According to DFT-LDA, a Ge3Si2Sn(010) slab (space group Imm2) (18.2 Å film, hydrogen-capped) has a calculated bandgap of 0.52 eV.
At the DFT-LDA level, S6Sn2Ti (space group C2/m) shows a calculated bandgap of 0.00 eV.
At the DFT (PBE) level, CdInNi2Zr (space group Cmmm) shows a calculated bandgap of 0.00 eV.
At the GW (G0W0@PBE) level, zinc-blende BP (space group F-43m) shows a calculated bandgap of 1.81 eV. Experimentally, BP (F-43m) has a band gap of 2.0 eV (zinc blende).
According to PBE0@PBE, a CsCl-type CsI(110) slab (12.7 Å film) has a calculated bandgap of 5.16 eV. When bulk CsI (CsCl type, Pm-3m) is measured, the band gap is 6.1 eV (mostly low-temperature values).
At the r2SCAN+D3(BJ) level, ClGaTe (space group Pnnm) shows a calculated bandgap of 2.57 eV.
At the revTPSS level, a cubic InN(110) slab (7.1 Å film) shows a calculated bandgap of 0.65 eV. In the lab, bulk InN (zincblende, F-43m) shows a band gap of 0.61 eV (direct).
At the HSE06@PBE level, O8Si3Zr (space group Cmmm) shows a calculated bandgap of 5.11 eV.
According to DFT-LDA, an As4OsRu(110) slab (space group P2/m) (10.6 Å film) has a calculated bandgap of 0.00 eV.
At the DFT (PBE) level, a (110) film of CoFe (about 10 Å thick, with Mo for the outermost Fe) shows a calculated bandgap of 0.00 eV.
At the DFT (PBE) level, the (110) surface of NbMo (space group Pm-3m) (9.1 Å film) shows a calculated bandgap of 0.00 eV.
According to DFT-LDA, a sheet of WMo2S4Se2 (space group Cm) (2 layers) has a calculated bandgap of 1.17 eV.
According to rSCAN, a 2D slab of AlGaIn10Te12 has a calculated bandgap of 1.74 eV.
According to DFT (PBE), CsCl-type CsAu (space group Pm-3m) has a calculated bandgap of 1.00 eV. In the lab, it shows an optical gap of 2.5 eV (strong excitonic absorption threshold, weaker absorption at lower energies, optical absorption).
According to PBEsol+D3(BJ), a tetragonal Cu2S(001) slab (10.4 Å film) has a calculated bandgap of 0.95 eV. In experiments on bulk Cu2S (phase not stated), the band gap is 1.2 eV (0 K).
At the DFT (PBE) level, an Al4CuPt(11-20) slab (space group R-3m) (8.2 Å film) shows a calculated bandgap of 0.00 eV.